Computed values

[r2SCAN] Zr3GeO8 (Pmmm), cell parameters taken from Sn3GeO8: average nearest-neighbor distance = 1.982 Å, mean Zr-site bond distance (CN = 6) = 2.054 Å
[LAK] In4AlSb2As3 (C2): calculated band gap Eg = 0.79 eV